[PBEsol] tetragonal Co12 Mo1 Nb2 Ta1 [#107], neutral cobalt vacancy (site 2 of 4), 32-atom cell: density of states within about 0.4 eV of the Fermi level = 1.032 states/eV per atom
[PBEsol] triclinic La1 O1 Sr1 [#2]: density of states within about 0.4 eV of the Fermi level = 0.996 states/eV per atom
[r²SCAN] cubic Mn1 Mo1 V2 [#225], substitutional titanium on the vanadium site, 12.5% Ti: lattice constant a = 5.946 Å, mean distance from the doped site to its 8 nearest neighbours = 2.596 Å, change in volume per atom = 1.305 %
[HSE06] orthorhombic Mo1 Ni1 P1 [#62]: computed band gap = 0.0 eV; vs experiment: Mo1 Ni1 P1 (Fe2P type, P-62m): band gap = 0 eV (a metal, no gap)
[HSE06] CaScTaIr2, (100) film, about 9 Å thick, with Ru for the outermost Ir: density of states within about 0.2 eV of the Fermi level = 0.526 states/eV per atom
[PBEsol] monoclinic Be1 S2 Zn1(010) [#8], 9.0 Å film: ionization energy = 6.3 eV
[r²SCAN] trigonal B1 Ca1 Pt3 [#162], neutral native boron interstitial, 30-atom cell, from the pure elements: formation energy = 0.4 eV
[HSEsol] tetragonal Cr1 Hf2 N3 [#139]: largest spin moment on one atom = 2.990 μB
[r²SCAN] orthorhombic Au4 Ba2 In3 Sb1 [#21], substitutional lead on the indium site (5-fold site), 1 in 9: lattice constant a = 6.963 Å, lattice constant b = 6.967 Å, lattice constant c = 11.04 Å, mean distance from the doped site to its 5 nearest neighbours = 2.871 Å, change in volume per atom = 0.518 %
[AM05] beta-Ti₃Au: density of states within about 0.4 eV of the Fermi level = 1.138 states/eV per atom
[PBEsol] tetragonal Ir5 Mo4 V1 [#123]: lowest optical phonon at the zone centre (negative if imaginary) = 57.21 cm⁻¹
[PBEsol] Y4ZrSi3 [P-31m], Hf substituting for Zr, 1 in 4: substitution energy = 0.2 eV
[r²SCAN] orthorhombic Au4 Ga3 Y2 Zn1 [#21], substitutional palladium on the gold site (site 2 of 3), 1 in 12: density of states within about 0.4 eV of the Fermi level = 0.444 states/eV per atom
[HSE06] trigonal Hg1 Mg3 Te6 Zn2 [#156], substitutional thallium on the mercury site, 1 in 4 (remark: doubtful: it includes the strain energy of another functional's geometry): substitution energy = 0.8 eV
[PET-OMat-S (machine-learned potential)] tetragonal Au1 Mg4 Pd5 [#123]: formation energy = -0.6 eV/atom
[SevenNet-l3i5 (machine-learned potential)] monoclinic Li6 O8 Sb1 V1 [#3]: volume = 9 Å³/atom
[r²SCAN] monoclinic Ni1 Rh4 Zn1(010) [#12], 3.9 Å film: surface energy = 2.4 J/m2
[MACE-MPA-0+D3(BJ) (machine-learned potential)] Ca3SiS [Imma]: volume = 27 Å³/atom
[HSE06] orthorhombic Se2 Te1 Zn3 [#21], neutral hydrogen in an interstitial position, 24-atom cell, from the pure elements (remark: doubtful: it includes the strain energy of another functional's geometry): formation energy = 2.5 eV
[PET-OMat-S (machine-learned potential)] rhombohedral Ag1 Cl6 Li1 Mn1 Pb1 [#146]: bulk modulus = 28 GPa
[PBEsol+DMFT] tetragonal Si1 Ti1 Zr1(100) [#129], 3.8 Å film: largest lasting moment of a d shell in the paramagnet = 0.387 μB, largest instantaneous moment of a d shell = 1.690 μB, mass enhancement of the quasiparticles = 1.200
[r2SCAN+D4] monoclinic Cd1 Se3 Zn2 [#11], atomically thin sheet, 2 layers: cleavage energy = 0.3 J/m2
[BEEF-vdW] tetragonal B2 Nb3(101) [#127], 4.3 Å film: computed band gap = 0.0 eV; vs experiment: bulk B2 Nb3 (P4/mbm): band gap = 0 eV (metallic, no gap)
[HSE06] triclinic Ba2 La1 O6 Ru1 [#2], neutral lanthanum-on-barium antisite, 30-atom cell (remark: not the ground state): computed gap between filled and empty levels = 0.181 eV, net spin moment of the cell = 8 μB, largest spin moment on one atom = 1.884 μB